According to r2SCAN, Sr6N3H2I (space group P-3m1) has a volume of 22.2 Å³/atom. According to r2SCAN, RbBe2F5 (space group P321) has a theoretical least direct gap of 8.02 eV.